* CaCu5-type SrCu₅: HSE06 (remark: not checked against measurements) ρ₀λ product along a (constant mean free path approximation) 14.6 ×10⁻¹⁶ Ω m², resistivity–mean free path product for transport along c, constant-λ approximation 7.08 ×10⁻¹⁶ Ω m², product of bulk resistivity and electron mean free path, averaged over current directions, with constant mean free path 10.8 ×10⁻¹⁶ Ω m²
* B19 MoIr (space group Pmma): HSE06 (remark: not checked against measurements) ρ₀λ product along a (constant mean free path approximation) 6.60 ×10⁻¹⁶ Ω m², product of bulk resistivity and electron mean free path for current along b, with constant mean free path 6.14 ×10⁻¹⁶ Ω m², resistivity–mean free path product for transport along c, constant-λ approximation 8.62 ×10⁻¹⁶ Ω m², product of bulk resistivity and electron mean free path, averaged over current directions, with constant mean free path 6.97 ×10⁻¹⁶ Ω m²
* B2 AgCd: r2SCAN (VASP) (remark: not checked against measurements; the lattice has imaginary phonons at 295 K in one or more functionals) ρλ at constant λ 9.08 ×10⁻¹⁶ Ω m²
* Zr₂Au₂In (space group P4/mbm), r2SCAN structure: HSE06 ρ₀λ product along a (constant mean free path approximation) 28.5 ×10⁻¹⁶ Ω m², resistivity–mean free path product for transport along c, constant-λ approximation 11.8 ×10⁻¹⁶ Ω m², product of bulk resistivity and electron mean free path ρ_0λ (constant λ, conductivity averaged over directions) 19.4 ×10⁻¹⁶ Ω m²
* ZrPdSi (space group Pnma), r2SCAN structure, axes b < a < c: PBEsol ρ₀λ product along a (constant mean free path approximation) 149 ×10⁻¹⁶ Ω m², product of bulk resistivity and electron mean free path for current along b, with constant mean free path 107 ×10⁻¹⁶ Ω m², resistivity–mean free path product for transport along c, constant-λ approximation 162 ×10⁻¹⁶ Ω m², product of bulk resistivity and electron mean free path ρ_0λ (constant λ, conductivity averaged over directions) 135 ×10⁻¹⁶ Ω m²
* D019 Al₃Y (space group P6₃/mmc), r2SCAN structure: r2SCAN + spin-orbit coupling ρ₀λ product along a (constant mean free path approximation) 26.5 ×10⁻¹⁶ Ω m², resistivity–mean free path product for transport along c, constant-λ approximation 11.0 ×10⁻¹⁶ Ω m², product of bulk resistivity and electron mean free path ρ_0λ (constant λ, conductivity averaged over directions) 18.0 ×10⁻¹⁶ Ω m²
* KAu4In6 (space group P-6m2), r2SCAN structure: HSE06 ρ₀λ product along a (constant mean free path approximation) 21.6 ×10⁻¹⁶ Ω m², resistivity–mean free path product for transport along c, constant-λ approximation 12.9 ×10⁻¹⁶ Ω m², product of bulk resistivity and electron mean free path ρ_0λ (constant λ, conductivity averaged over directions) 17.7 ×10⁻¹⁶ Ω m²
* L12 VRh₃: HSE06 (remark: not checked against measurements; this method has a lower state, which isn't used) ρλ at constant λ 10.2 ×10⁻¹⁶ Ω m²